LDA predicts that InGaAl3P5 in R3m has a computed lowest direct band-gap energy E_dir of 1.274 eV.
r2SCAN+D3(BJ) predicts that Mg2Cd3S3Te2 in No. 160 has a computed lowest direct band-gap energy E_dir of 0.646 eV.
HSE06 gives the (11-20) surface of YScCS in P63mc (5.3 Å film) a computed lowest direct band-gap energy E_dir of 1.139 eV.
r2SCAN predicts that CaAg2GeF8 in Cmmm has a computed lowest direct band-gap energy E_dir of 2.206 eV.